At the Stillinger-Weber (force field) level, CdZn2STe2 [I-4m2, No. 119] shows an atomic volume of 26.9 Å³ per atom.
At the SOGGA level, RbNaHgF6 [P312, No. 149] shows an average DOS within approximately ±0.2 eV of the Fermi level of 1.220 states/eV per atom.
At the PBEsol level, Ca2SnGeP4 [I-4] shows a m_h* (harmonic average over directions) of 0.362 m_0.
According to PBEsol, TaS [P6_3/mmc, No. 194] (remark: without LO-TO splitting) has an ω_max(Γ) of 395 cm^-1.
According to MACE-MPA-0 (machine-learned potential), AlB2-type YB2 [P6/mmm, No. 191] has a lowest ω_opt(Γ) (< 0 if imaginary) of 324.0 cm^-1.
According to rVV10, AlSCl [P-1, No. 2] has an atomic volume of 23.8 Å³ per atom.
At the r2SCAN level, ZnInF5 [C2/c, No. 15] (remark: doubtful) shows a m_h* (harmonic average over directions) of 1.989 m_0.
According to PET-OMat-S (machine-learned potential), TiWSi [P4/nmm, No. 129] (same cell size and shape as TiVSi) has a lowest ω_opt(Γ) (< 0 if imaginary) of 147.1 cm^-1.